crystal, symmetry, functional, electron mass (normal to the bc plane) [m_e], electron mass (along b) [m_e], electron mass (along c) [m_e]
manganese orthoarsenate (Mn3(AsO4)2), P2_1/c, r²SCAN+U, 0.37, 0.40, 0.41